Simulation summary

Within DFT-r2SCAN, the monoclinic F6In2Zr(010) surface [C2/m, #12] (11.6 Å slab) is found to have a conduction band minimum below the vacuum level of 3.38 eV.